{"formula": "Pt2In3", "sg": "P-3m1", "case": "Be substituting for In (11-fold site), 1 in 18", "xc": "r²SCAN", "remark": "doubtful", "substitution energy [eV]": 0.9}
{"formula": "La2Cu3GaGe4", "sg": "P-4m2", "case": "lead incorporated on the germanium sublattice (site 1 of 3), 1 in 16", "xc": "LDA", "remark": "doubtful: it includes the strain energy of another functional's geometry", "substitution energy [eV]": 0.9}
{"formula": "HfTa3C2As2", "sg": "P3m1", "case": "tin incorporated on the arsenic sublattice (next to 3 Hf and 3 Ta), 1 in 8", "xc": "PET-OMat-S (machine-learned potential)", "substitution energy [eV]": 1.8}
{"formula": "Ba2ZnSi2O7", "sg": "C2/c", "case": "sulfur incorporated on the oxygen sublattice (site 4 of 4), 1 in 14", "xc": "r2SCAN-L", "remark": "doubtful: it includes the strain energy of another functional's geometry", "substitution energy [eV]": 3.1}
{"formula": "GdIrIn", "sg": "P31m", "case": "platinum incorporated on the iridium sublattice (next to 6 Gd and 3 In), 1 in 9", "xc": "r²SCAN", "substitution energy [eV]": -1.0}
{"formula": "La2AuZnSi2", "sg": "P-6m2", "case": "Y substituting for La, 1 in 8", "xc": "PET-MAD-S 1.6 (machine-learned potential)", "substitution energy [eV]": 0.1}
{"formula": "YSc4Hf", "sg": "Amm2", "case": "Ta substituting for Y, 1 in 6", "xc": "MACE-MPA-0 (machine-learned potential)", "substitution energy [eV]": 0.5}
{"formula": "ordered Ga0.25Al0.75Sb", "sg": "I-42m", "case": "tellurium incorporated on the antimony sublattice, 1 in 20", "xc": "r²SCAN", "remark": "doubtful", "substitution energy [eV]": 0.4}
{"formula": "tetragonal zircon bismuth vanadium tetraoxide", "case": "phosphorus incorporated on the bismuth sublattice, 1 in 6", "xc": "HSE", "remark": "doubtful: it includes the strain energy of another functional's geometry", "substitution energy [eV]": 0.5}
{"formula": "dilithium cuprate", "sg": "C2/m", "case": "sulfur incorporated on the oxygen sublattice, 1 in 12", "xc": "SevenNet-l3i5 (machine-learned potential)", "substitution energy [eV]": 2.4}
{"formula": "YCuSe2", "sg": "P21/c", "case": "hafnium incorporated on the yttrium sublattice, 1 in 8", "xc": "PET-MAD-S 1.6 (machine-learned potential)", "substitution energy [eV]": 2.3}
{"formula": "HfPtSi", "sg": "Pnma", "case": "iridium incorporated on the platinum sublattice, 1 in 8", "xc": "MACE-MPA-0 (machine-learned potential)", "substitution energy [eV]": 0.1}
{"formula": "Y4GaAsS2", "sg": "P2/m", "case": "O substituting for S (site 2 of 2), 1 in 8", "xc": "LDA", "remark": "doubtful: it includes the strain energy of another functional's geometry", "substitution energy [eV]": -0.6}
{"formula": "ZnGa3Al12", "sg": "P4/mmm", "case": "indium incorporated on the aluminum sublattice (site 3 of 5), 1 in 24", "xc": "HSE", "substitution energy [eV]": 0.6}
{"formula": "IrAgBi2O8", "sg": "P2/m", "case": "tellurium incorporated on the bismuth sublattice, 1 in 4", "xc": "r2SCAN+rVV10", "substitution energy [eV]": -0.4}
{"formula": "orthorhombic Ba2SiO4", "sg": "Pnma", "case": "Y substituting for Ba (7-fold site), 1 in 8", "xc": "SCAN", "remark": "doubtful: it includes the strain energy of another functional's geometry", "substitution energy [eV]": 1.7}
{"formula": "NaBa3Ru2O9", "sg": "P-3m1", "case": "cesium incorporated on the barium sublattice (site 1 of 2), 1 in 6", "xc": "r²SCAN", "substitution energy [eV]": 4.7}
{"formula": "parkerite-type Ni3Bi2Se2", "case": "aluminum incorporated on the nickel sublattice (site 1 of 3), 1 in 12", "xc": "AM05", "remark": "doubtful: it includes the strain energy of another functional's geometry", "substitution energy [eV]": 0.6}
{"formula": "L21 NbRu2Al", "case": "manganese incorporated on the aluminum sublattice, 1 in 8", "xc": "r²SCAN", "substitution energy [eV]": 1.8}
{"formula": "indium mononitride", "case": "sodium incorporated on the indium sublattice, 1 in 24", "xc": "PET-OMat-S+D3(BJ) (machine-learned potential)", "substitution energy [eV]": 2.5}
{"formula": "Pb3S2Te", "sg": "P-1", "case": "bromine incorporated on the tellurium sublattice, 1 in 4", "xc": "r²SCAN", "substitution energy [eV]": -0.3}
{"formula": "dihafnium silicide", "sg": "I4/mcm", "case": "scandium incorporated on the hafnium sublattice, 1 in 16", "xc": "GGA-PBEsol", "substitution energy [eV]": 0.4}
{"formula": "Ba2Sr3InGa5", "sg": "P-6m2", "case": "yttrium incorporated on the strontium sublattice (14-fold site), 1 in 12", "xc": "r2SCAN+SOC", "remark": "doubtful: it includes the strain energy of another functional's geometry", "substitution energy [eV]": 0.1}
{"formula": "Y2Pt4NiGa3", "sg": "C222", "case": "Au substituting for Pt (site 2 of 3), 1 in 12", "xc": "SG4", "remark": "doubtful: it includes the strain energy of another functional's geometry", "substitution energy [eV]": 0.9}
{"formula": "ordered Hf0.2Zr0.8C", "sg": "C2/m", "case": "titanium incorporated on the zirconium sublattice (site 1 of 2), 1 in 12", "xc": "MACE-MPA-0 (machine-learned potential)", "substitution energy [eV]": 0.5}
{"formula": "InGeGaTe3", "sg": "P3m1", "case": "silicon incorporated on the gallium sublattice, 1 in 4", "xc": "PBEsol+SOC", "remark": "doubtful", "substitution energy [eV]": 0.7}
{"formula": "calcium pyrotantalate", "sg": "C2/m", "case": "molybdenum incorporated on the tantalum sublattice, 1 in 6", "xc": "r2SCAN+D3(BJ)-ATM", "substitution energy [eV]": 3.7}
{"formula": "sulvanite-type Cu3VTe4", "sg": "P-43m", "case": "Ti substituting for V, 1 in 4", "xc": "r2SCAN+D3(BJ)", "substitution energy [eV]": -0.8}
{"formula": "Hf3Zr3In", "sg": "P63/m", "case": "titanium incorporated on the zirconium sublattice, 1 in 12", "xc": "PET-MAD-S 1.6 (machine-learned potential)", "substitution energy [eV]": 0.2}
{"formula": "Sc2In3GaN6", "sg": "Cm", "case": "arsenic incorporated on the nitrogen sublattice (site 6 of 6), 1 in 24", "xc": "mBEEF", "remark": "doubtful: it includes the strain energy of another functional's geometry", "substitution energy [eV]": 3.8}
{"formula": "K3Ta2PbO9", "sg": "P-3m1", "case": "rubidium incorporated on the potassium sublattice (site 1 of 2), 1 in 6", "xc": "r2SCAN+SOC", "substitution energy [eV]": 0.4}
{"formula": "Ti3Ta4SiC4", "sg": "P3m1", "case": "hafnium incorporated on the tantalum sublattice (site 1 of 4), 1 in 16", "xc": "r2SCAN+SOC", "remark": "doubtful: it includes the strain energy of another functional's geometry", "substitution energy [eV]": -0.4}